DFT results

CsGaSe2-mC16 by DD-RSH-CAM with spin-orbit coupling -> calculated DD-RSH-CAM minimum direct gap minus fundamental gap 0.03 eV
NaAlTe2 in I-42d by DD-RSH-CAM with spin-orbit coupling -> calculated DD-RSH-CAM minimum direct gap minus fundamental gap 0.00 eV
rhombohedral CsPbF3 by DD-RSH-CAM with spin-orbit coupling -> calculated DD-RSH-CAM minimum direct gap minus fundamental gap 0.03 eV
NaSr2SbO in P4/mmm by DD-RSH-CAM with spin-orbit coupling -> calculated DD-RSH-CAM minimum direct gap minus fundamental gap 0.00 eV